optB88-vdW predicts that Mg2CdTi3Ru3Ir3 (Imm2) (remark: doubtful: it includes the strain energy of another functional's geometry) has an energy of mixing ΔE_mix (reference states: MgTiRuIr and CdTiRuIr, both in space group F-43m) of -2.672 meV per atom.